First-principles data

According to hybrid DFT (HSE06), a C dangling bond (backed by three Si) with added H near the interface of SiO2 on the polar faces of 4H-SiC (model 4) (0.9 Å into the 4H-SiC from interface 2, the C face, (000-1), of 4H-SiC against SiO2) (remark: one site in one model; a lower structure may be missing; this method missed its lab check) has a ΔE_b (positive if bound) with respect to H_i 7.2 Å deep in the 4H-SiC, E_F = E_VBM(4H-SiC) of 2.84 eV, an E_b (positive = bound) vs. H_i at 7.2 Å depth in 4H-SiC, E_F = (E_V + E_C)/2 of 4H-SiC of 4.38 eV and a binding energy of H (positive for bound) referenced to the H interstitial 7.2 Å deep in 4H-SiC, E_F at the conduction-band minimum of 4H-SiC of 1.66 eV.